Computed values

crystal, symmetry, case, functional, remark, result
KRb2YI6, R-3, -, LAK, -, directional harmonic mean hole mass ⟨1/m_h*⟩⁻¹ 0.919 m₀; alloy formation enthalpy from the R-3 parent compounds Rb3YI6 and K3YI6 -6.464 meV per atom
NaC2N2Br, C2/m, -, r2SCAN, doubtful, directional harmonic mean hole mass ⟨1/m_h*⟩⁻¹ 1.537 m₀
CsRbV2N4, F-43m, -, mBJ, doubtful, directional harmonic mean hole mass ⟨1/m_h*⟩⁻¹ 0.363 m₀
HInSe2, R3m, -, PBEsol, -, directional harmonic mean hole mass ⟨1/m_h*⟩⁻¹ 0.746 m₀; single-crystal elastic constant C11 60.63 GPa; single-crystal elastic constant C12 30.68 GPa; single-crystal elastic constant C13 11.64 GPa; single-crystal elastic constant C33 49.49 GPa
ordered Cs2AuSb0.5As0.5, Amm2, -, AK13, doubtful, directional harmonic mean hole mass ⟨1/m_h*⟩⁻¹ 1.926 m₀
Na2AgP, Cmcm, -, r2SCAN, -, directional harmonic mean hole mass ⟨1/m_h*⟩⁻¹ 0.585 m₀
Na4AuCl3, Pm-3m, -, r2SCAN, doubtful, directional harmonic mean hole mass ⟨1/m_h*⟩⁻¹ 1.589 m₀
Cd2Pb2ZnSe5, R3m, -, PBEsol, doubtful, directional harmonic mean hole mass ⟨1/m_h*⟩⁻¹ 0.752 m₀
Ca2BiI, R-3m, -, PBEsol, -, directional harmonic mean hole mass ⟨1/m_h*⟩⁻¹ 0.340 m₀; shear modulus (VRH average) 14.66 GPa; Young's modulus E in the Hill approximation 37.05 GPa; single-crystal elastic constant C11 50.08 GPa; single-crystal elastic constant C12 17.95 GPa
CaIn2Se4, I422, -, optB88-vdW, -, directional harmonic mean hole mass ⟨1/m_h*⟩⁻¹ 0.602 m₀
Sr3Sc2O6, I4/mmm, -, PBEsol, -, directional harmonic mean hole mass ⟨1/m_h*⟩⁻¹ 1.257 m₀; shear modulus (VRH average) 52.70 GPa; Young's modulus E in the Hill approximation 136.7 GPa; single-crystal elastic constant C11 172.3 GPa; single-crystal elastic constant C12 110.5 GPa
MgTiN2, Pmmn, -, EV93, -, directional harmonic mean hole mass ⟨1/m_h*⟩⁻¹ 0.468 m₀
BaSrSbI, R3m, -, r²SCAN+SOC, -, directional harmonic mean hole mass ⟨1/m_h*⟩⁻¹ 0.601 m₀
BaSrLa4Cd2O10, I422, -, TASK, doubtful, directional harmonic mean hole mass ⟨1/m_h*⟩⁻¹ 1.285 m₀
ordered LiAl0.5In0.5Se0.5S1.5, P1, -, r2SCAN, doubtful, directional harmonic mean hole mass ⟨1/m_h*⟩⁻¹ 0.774 m₀
Al4AsSb3, P3m1, -, r²SCAN+D3(BJ), -, directional harmonic mean hole mass ⟨1/m_h*⟩⁻¹ 0.263 m₀
InCdF3, Pm-3m, -, TASK, -, directional harmonic mean hole mass ⟨1/m_h*⟩⁻¹ 1.821 m₀
Ba3MgO4, Pm-3m, -, LDA, -, directional harmonic mean hole mass ⟨1/m_h*⟩⁻¹ 0.783 m₀; shear modulus (VRH average) 45.41 GPa; Young's modulus E in the Hill approximation 117.0 GPa; highest zone-center phonon frequency of the computed cell 301.3 cm-1; Poisson's ratio (Hill) 0.288; polycrystalline longitudinal sound velocity 5.207 km/s
ordered Ba1.5Sr0.5ZnPSb, Pm, -, r²SCAN+SOC, -, directional harmonic mean hole mass ⟨1/m_h*⟩⁻¹ 0.226 m₀
ordered CsPbI2.5Br0.5, Amm2, -, AM05, -, directional harmonic mean hole mass ⟨1/m_h*⟩⁻¹ 0.207 m₀
ordered K0.5Na0.5MgAs, P4mm, -, WC, doubtful, directional harmonic mean hole mass ⟨1/m_h*⟩⁻¹ 0.297 m₀
GaBrI2, P-1, -, MS-PBEl, doubtful, directional harmonic mean hole mass ⟨1/m_h*⟩⁻¹ 2.291 m₀
Pb3Zn2Te5, R3m, -, r²SCAN+rVV10, -, directional harmonic mean hole mass ⟨1/m_h*⟩⁻¹ 0.665 m₀
Ba2CdO3, Immm, -, LDA, doubtful, directional harmonic mean hole mass ⟨1/m_h*⟩⁻¹ 0.985 m₀
ordered YSc0.5In0.5N2, Pmm2, -, r2SCAN, -, directional harmonic mean hole mass ⟨1/m_h*⟩⁻¹ 0.418 m₀
SnHfSi2O8, Cmm2, -, PBEsol, -, directional harmonic mean hole mass ⟨1/m_h*⟩⁻¹ 1.796 m₀; shear modulus (VRH average) 130.8 GPa; Young's modulus E in the Hill approximation 330.7 GPa; Poisson's ratio (Hill) 0.264; polycrystalline longitudinal sound velocity 7.819 km/s
Ba2Ca4Se5S, C2, -, PBEsol+D3(BJ), -, directional harmonic mean hole mass ⟨1/m_h*⟩⁻¹ 0.425 m₀
ordered PbS0.8Se0.2, R-3m, -, r²SCAN+rVV10, doubtful, directional harmonic mean hole mass ⟨1/m_h*⟩⁻¹ 0.135 m₀
SrMg2AsP, P-3m1, "(2,2) superlattice", LDA, -, directional harmonic mean hole mass ⟨1/m_h*⟩⁻¹ 0.296 m₀
AgCuZnSiS4, I-4, -, PBEsol, -, directional harmonic mean hole mass ⟨1/m_h*⟩⁻¹ 0.455 m₀; shear modulus (VRH average) 28.40 GPa; Young's modulus E in the Hill approximation 76.45 GPa; single-crystal elastic constant C11 106.8 GPa; single-crystal elastic constant C12 69.68 GPa
Na2TlTaSe4, I-42m, -, LDA, -, directional harmonic mean hole mass ⟨1/m_h*⟩⁻¹ 0.594 m₀
ordered BaS0.2Se0.8, Immm, -, r2SCAN, -, directional harmonic mean hole mass ⟨1/m_h*⟩⁻¹ 0.554 m₀